Computed values

[r²SCAN+rVV10] Zn5PbS6 in C2/m: shear modulus μ = 30 GPa, Young's modulus = 77 GPa
[DFT-r2SCAN] Fe2Co3Si in P-3m1: shear modulus μ = 122 GPa, Young's modulus = 308 GPa
[DFT-r2SCAN] WCaB4 in Cmmm: shear modulus μ = 179 GPa, Young's modulus = 416 GPa
[DFT-r2SCAN] Ta4Ba3O12 in P4/mmm: shear modulus μ = 100 GPa, Young's modulus = 258 GPa
[DFT-r2SCAN] orthorhombic platinum silicide in Pnma: shear modulus μ = 76 GPa, Young's modulus = 202 GPa
[DFT-r2SCAN] Sc2Rh3Cd2 in I4/mmm: shear modulus μ = 50 GPa, Young's modulus = 132 GPa
[r²SCAN+rVV10] Ni2Ca3Ge2Se3 in I4/mmm: shear modulus μ = 28 GPa, Young's modulus = 73 GPa
[r²SCAN+rVV10] SnK2RbBS5 in Cm: shear modulus μ = 5 GPa, Young's modulus = 14 GPa
[DFT-r2SCAN] Zr2CO in Fd-3m: shear modulus μ = 126 GPa, Young's modulus = 315 GPa
[DFT-PBEsol] SnInPt2NiHf3Sb in Imm2: shear modulus μ = 70 GPa, Young's modulus = 180 GPa
[DFT-r2SCAN] Zr32C31 in Pm-3m: shear modulus μ = 169 GPa, Young's modulus = 404 GPa
[r²SCAN+rVV10] CuMg2AlTe4 in I-4: shear modulus μ = 18 GPa, Young's modulus = 48 GPa